Calculated properties

glassy HfNbSiOx (Hf:Nb:Si = 53:28:19) | DFT-r2SCAN (remark: a learned potential made the glass) | static dielectric constant ε0 16.2
glassy In-Zn-Ga-O (cation ratio In:Zn:Ga = 65:28:7) | DFT-r2SCAN (remark: a learned potential made the glass) | static dielectric constant ε0 14.9
glassy Ge–Te–Se (24 at.% Ge, 22 at.% Te and 54 at.% Se) | DFT-r2SCAN (remark: a learned potential made the glass) | static dielectric constant ε0 13.1
glassy Sn-Ga-In-O (cation ratio Sn:Ga:In = 53:36:11) | DFT-r2SCAN (remark: a learned potential made the glass) | static dielectric constant ε0 12.8
glassy Zr-Y-Hf-O-N (cation ratio Zr:Y:Hf = 64:20:16, N/(N+O) = 0.28) | DFT-r2SCAN (remark: a learned potential made the glass) | static dielectric constant ε0 24.7
amorphous Ge32Sb12In5Se51 | DFT-r2SCAN (remark: a learned potential made the glass) | static dielectric constant ε0 21.5
amorphous Si oxynitride with 87% N | DFT-r2SCAN (remark: a learned potential made the glass) | static dielectric constant ε0 8.03
glassy SiBaOx (Si:Ba = 67:33) | DFT-r2SCAN (remark: a learned potential made the glass) | static dielectric constant ε0 8.48
glassy HfTiSrOx (Hf:Ti:Sr = 70:24:6) | DFT-r2SCAN (remark: a learned potential made the glass) | static dielectric constant ε0 21.4
glassy silicon boron zinc oxide (B/(Si+B+Zn) = 0.07, Zn/(Si+B+Zn) = 0.07) | DFT-r2SCAN (remark: a learned potential made the glass) | static dielectric constant ε0 4.39
glassy Hf-La-O-N (cation ratio Hf:La = 91:9, N/(N+O) = 0.48) | DFT-r2SCAN (remark: a learned potential made the glass) | static dielectric constant ε0 26.9
glassy AlSiTaOx (Al:Si:Ta = 58:24:18) | DFT-r2SCAN (remark: a learned potential made the glass) | static dielectric constant ε0 8.29
amorphous Al59Zr26Y10La5 oxynitride with 46% N | DFT-r2SCAN (remark: a learned potential made the glass) | static dielectric constant ε0 15.9
glassy NbLaAlBiOx (Nb:La:Al:Bi = 41:26:20:13) | DFT-r2SCAN (remark: a learned potential made the glass) | static dielectric constant ε0 22.1
glassy HfLaAlOx (Hf:La:Al = 52:37:11) | DFT-r2SCAN (remark: a learned potential made the glass) | static dielectric constant ε0 21.1
amorphous Al86Si14 oxide | DFT-r2SCAN (remark: a learned potential made the glass) | static dielectric constant ε0 8.34
glassy SnZnHfGeOx (Sn:Zn:Hf:Ge = 68:14:12:6) | DFT-r2SCAN (remark: a learned potential made the glass) | static dielectric constant ε0 14.7
glassy Ge–Si–Te–Se (46 at.% Ge, 17 at.% Si, 10 at.% Te and 27 at.% Se) | DFT-r2SCAN (remark: a learned potential made the glass) | static dielectric constant ε0 17.2
glassy Si-B-O-N (cation ratio Si:B = 52:48, N/(N+O) = 0.52) | DFT-r2SCAN (remark: a learned potential made the glass) | static dielectric constant ε0 5.25
glassy Si-O-N (N/(N+O) = 0.07) | DFT-r2SCAN (remark: a learned potential made the glass) | static dielectric constant ε0 4.02
glassy AlMgHfOx (Al:Mg:Hf = 74:18:8) | DFT-r2SCAN (remark: a learned potential made the glass) | static dielectric constant ε0 10.3
amorphous Si75Ba25 oxynitride with 21% N | DFT-r2SCAN (remark: a learned potential made the glass) | static dielectric constant ε0 7.88
amorphous Al74Na26 oxide | DFT-r2SCAN (remark: a learned potential made the glass) | static dielectric constant ε0 7.29
amorphous Ge43S40Te17 | DFT-r2SCAN (remark: a learned potential made the glass) | static dielectric constant ε0 15.5
glassy TaNbZrOx (Ta:Nb:Zr = 55:39:6) | DFT-r2SCAN (remark: a learned potential made the glass) | static dielectric constant ε0 21.0
glassy AlMgLuOx (Al:Mg:Lu = 57:33:10) | DFT-r2SCAN (remark: a learned potential made the glass) | static dielectric constant ε0 10.0
glassy HfTaOx (Hf:Ta = 67:33) | DFT-r2SCAN (remark: a learned potential made the glass) | static dielectric constant ε0 18.4
glassy TaHfOx (Ta:Hf = 64:36) | DFT-r2SCAN (remark: a learned potential made the glass) | static dielectric constant ε0 16.3
glassy SnInAlZnOx (Sn:In:Al:Zn = 29:28:25:18) | DFT-r2SCAN (remark: a learned potential made the glass) | static dielectric constant ε0 13.7
glassy Ge–Sb–Se (10 at.% Ge, 11 at.% Sb and 79 at.% Se) | DFT-r2SCAN (remark: a learned potential made the glass) | static dielectric constant ε0 12.9
glassy Ge–Sb–Se (9 at.% Ge, 17 at.% Sb and 74 at.% Se) | DFT-r2SCAN (remark: a learned potential made the glass) | static dielectric constant ε0 15.2
amorphous Zn38Sn34In28 oxide | DFT-r2SCAN (remark: a learned potential made the glass) | static dielectric constant ε0 14.8